Calculated properties

Formula; Symmetry; Case; Functional; Remark; Result
half-Heusler ScAuSn; F-43m; native tin interstitial; r2SCAN with HSE06 band edges; further charges may be stable; "no. of unpaired e⁻ (charge +2) 0.00; no. of unpaired e⁻ (charge +1) 1"
triclinic YPSe3S; P-1; fluorine dopant on a selenium site, Wyckoff site 2i, x = 0.08, y = 0.04, z = 0.73; r2SCAN+rVV10 with HSE06 band edges; -; "no. of unpaired e⁻ (charge +1) 0.00; no. of unpaired e⁻ (charge 0) 1; no. of unpaired e⁻ (charge -1) 0.00"
orthorhombic SrCaMgSbAs; Cmc2_1; oxygen dopant on an arsenic site; r2SCAN+rVV10 with HSE06 band edges; -; "no. of unpaired e⁻ (charge +1) 0.00; no. of unpaired e⁻ (charge 0) 1; no. of unpaired e⁻ (charge -1) 0.00"
monoclinic MgBe2S3; Cc; beryllium-on-magnesium antisite defect; r2SCAN with HSE06 band edges; -; "no. of unpaired e⁻ (charge +1) 1; no. of unpaired e⁻ (charge 0) 0.00"
diamond (carbon); -; manganese interstitial; r2SCAN with HSE06 band edges; -; "no. of unpaired e⁻ (charge +1) 0.00; no. of unpaired e⁻ (charge 0) 1; no. of unpaired e⁻ (charge -1) 2; no. of unpaired e⁻ (charge -2) 1"
olivine-type Mg2SiSe4; -; aluminum dopant on a magnesium site, Wyckoff site 4a, x = 0, y = 0, z = 0; r2SCAN with HSE06 band edges; further charges may be stable; "no. of unpaired e⁻ (charge +1) 0.00; no. of unpaired e⁻ (charge 0) 1"
tetragonal calcium tungsten oxide; -; lithium dopant on a calcium site; r2SCAN with HSE06 band edges; further charges may be stable; "no. of unpaired e⁻ (charge 0) 1; no. of unpaired e⁻ (charge -1) 0.00"
monoclinic LaY7O12; C2/c; magnesium dopant on an yttrium site, Wyckoff 4b, (x, y, z) = (0, 0.5, 0); r2SCAN with HSE06 band edges; -; "no. of unpaired e⁻ (charge +1) 0.00; no. of unpaired e⁻ (charge 0) 1; no. of unpaired e⁻ (charge -1) 0.00"